Simulation summary

- Sc2IrPt3Si4 (P-4m2): r2SCAN L* (CIELAB colour) 74, a* coordinate in CIELAB color space -1, b* (CIELAB color) 0.00, C* value in CIELAB color space 1
- Ag5Au4Zn4 (I4/m): r2SCAN L* (CIELAB colour) 90, a* coordinate in CIELAB color space 2, b* (CIELAB color) 8, C* value in CIELAB color space 9
- TiTa2Ir9 (P4/mmm): r2SCAN L* (CIELAB colour) 81, a* coordinate in CIELAB color space -1, b* (CIELAB color) -2, C* value in CIELAB color space 2
- LaRu$_2$Ge$_2$B (No. 123): r2SCAN L* (CIELAB colour) 70, a* coordinate in CIELAB color space 3, b* (CIELAB color) -2, C* value in CIELAB color space 3
- tantalum oxide TaO$_2$ (No. 141): r2SCAN L* (CIELAB colour) 86, a* coordinate in CIELAB color space -10, b* (CIELAB color) 27, C* value in CIELAB color space 29
- Mo-Pd-Ag compound MoPd$_2$Ag (No. 123): r2SCAN L* (CIELAB colour) 81, a* coordinate in CIELAB color space 2, b* (CIELAB color) -2, C* value in CIELAB color space 2
- Ti-Co-Ga compound TiCo$_4$Ga$_3$ (No. 139): r2SCAN L* (CIELAB colour) 76, a* coordinate in CIELAB color space 0.00, b* (CIELAB color) -2, C* value in CIELAB color space 2
- Rh-Ir-Zn compound Rh$_4$IrZn$_5$ (No. 123): r2SCAN L* (CIELAB colour) 73, a* coordinate in CIELAB color space -1, b* (CIELAB color) -5, C* value in CIELAB color space 5
- gold tin phosphide AuSn$_3$P$_2$ (No. 139): r2SCAN L* (CIELAB colour) 87, a* coordinate in CIELAB color space 3, b* (CIELAB color) -3, C* value in CIELAB color space 4
- yttrium ruthenium gold carbide Y$_2$RuAuC (No. 123): r2SCAN L* (CIELAB colour) 73, a* coordinate in CIELAB color space 5, b* (CIELAB color) -4, C* value in CIELAB color space 6
- Mg-Pd-Pt compound Mg$_3$PdPt$_2$ (No. 65): r2SCAN L* (CIELAB colour) 83, a* coordinate in CIELAB color space 3, b* (CIELAB color) 2, C* value in CIELAB color space 4
- CaNiGeN (P4/nmm): r2SCAN L* (CIELAB colour) 67, a* coordinate in CIELAB color space -6, b* (CIELAB color) 9, C* value in CIELAB color space 11
- ZrAuGaAl (Pmmm): r2SCAN L* (CIELAB colour) 76, a* coordinate in CIELAB color space 2, b* (CIELAB color) -1, C* value in CIELAB color space 2
- La-Mg-Sn compound La$_3$Mg$_2$Sn$_4$ (No. 12): r2SCAN L* (CIELAB colour) 76, a* coordinate in CIELAB color space 0.00, b* (CIELAB color) -2, C* value in CIELAB color space 2
- Mg-Pd-Zn compound Mg$_4$PdZn$_3$ (No. 123): r2SCAN L* (CIELAB colour) 93, a* coordinate in CIELAB color space 0.00, b* (CIELAB color) 3, C* value in CIELAB color space 3
- barium nickel phosphide BaNi$_2$P$_3$ (No. 63): r2SCAN L* (CIELAB colour) 75, a* coordinate in CIELAB color space -2, b* (CIELAB color) 16, C* value in CIELAB color space 17